Computed values

Fe on Ga's site next to interstitial N in wurtzite GaN [P63mc] (charge -1, spin 3/2, about Cs symmetry, nucleus: Ga with 4 N at 1.91 to 1.98 Å, 3.24 Å from the atom with the most spin, mean of 2 alike) was studied in r2SCAN on HSE06 geometries, where its CQ(⁶⁹Ga) equals -12.9 MHz and its net spin within the atom's Voronoi cell equals 0.005 electrons.